Crystal	Case	Method	Remark	Result
amorphous SiO2 surface with an OH density of 4.1 nm⁻²	Mo(CO)6 adsorbed on a full inhibitor layer of butanoic acid (bound by nPrCOOH + OH* → C4H7O2* + H2O; 3.4 per nm²), 1.45 nm² supercell, gas pressure 10 Pa	transition-state theory on HSE06-D3(BJ)//r2SCAN+rVV10	not checked against measurements; one patch of a glass that a learned potential made; the slab has a lower form; with estimated vibrations	log10 θeq of the intact molecule at 250 °C, neglecting reactions -7.7
W (110), bare	MoCl5 adsorbed on a full inhibitor layer of isopropanol (bound by iPrOH → C3H7O* + ½ H2; 4.0 per nm²), 1.48 nm² supercell, gas pressure 10 Pa	transition-state theory on r2SCAN+rVV10	not checked against measurements; the inhibitors move aside, over an unknown barrier; with estimated vibrations	log10 θeq of the intact molecule at 400 °C, neglecting reactions 0.0
a-Si3N4 with 4.3 NH2/nm² and 4.3 NH/nm²	Mo(CO)6 adsorbed on a full inhibitor layer of butanoic acid (bound by nPrCOOH + NH2* → C4H7O2* + NH3; 4.3 per nm²), less one molecule per cell,, 1.16 nm² supercell, gas pressure 10 Pa	transition-state theory on r2SCAN+rVV10	not checked against measurements; one patch of a glass that a learned potential made; the slab has a lower form; with estimated vibrations	log10 θeq of the intact molecule at 250 °C, neglecting reactions -7.1
Ru (0001), bare	tetrakis(dimethylamido)hafnium adsorbed on a full inhibitor layer of methanesulfonic acid (bound by MeSO3H → CH3SO3* + ½ H2; 5.7 per nm²), 1.57 nm² supercell, gas pressure 10 Pa	transition-state theory on r2SCAN+rVV10	not checked against measurements; with estimated vibrations	log10 θeq of the intact molecule at 250 °C, neglecting reactions -9.3
amorphous HfO2 surface with an OH density of 6.7 nm⁻²	tricarbonyl(trimethylenemethane)ruthenium adsorbed on a full inhibitor layer of bis(dimethylamino)dimethylsilane (bound by SiMe2(NMe2)2 + H* → SiC4H12N* + C2H7N; 1.7 per nm²), less one molecule per cell,, 1.19 nm² supercell, gas pressure 10 Pa	transition-state theory on optB88-vdW//r2SCAN+rVV10	not checked against measurements; one patch of a glass that a learned potential made; with estimated vibrations	log10 θeq of the intact molecule at 250 °C, neglecting reactions -3.0
Mo (110), bare	dicarbonyl(methylcyclopentadienyl)(nitrosyl)molybdenum adsorbed on a full inhibitor layer of bis(dimethylamino)dimethylsilane (bound by SiMe2(NMe2)2 → SiC6H17N2* + ½ H2; 2.0 per nm²), 1.54 nm² supercell, gas pressure 10 Pa	transition-state theory on rev-vdW-DF2//r2SCAN+rVV10	not checked against measurements; with estimated vibrations	log10 θeq of the intact molecule at 250 °C, neglecting reactions -9.0
Cu (111), bare	ethanol adsorbed, 0.88 nm² supercell, gas pressure 10 Pa	transition-state theory on rev-vdW-DF2//r2SCAN+rVV10	this method missed its lab check on desorption	log10 θeq of the intact molecule at 250 °C, neglecting reactions -7.8